Calculated properties

Crystal & Symmetry & Method & Result \\
\hline
Ti4AlSb & C2/m & r2SCAN & formation energy -0.38 eV/atom \\
K3La2PaS6 & C2/m & r2SCAN+rVV10 & volume 27.7 Å³/atom \\
S2 Y4 Zn1 & Cmcm, No. 63 & r2SCAN & mean interband ε2 from 800 to 2500 nm 24 \\
Ge2 La6 N1 P1 & P2$_{1}$/c, No. 14 & r2SCAN+rVV10 & formation energy -1.10 eV/atom \\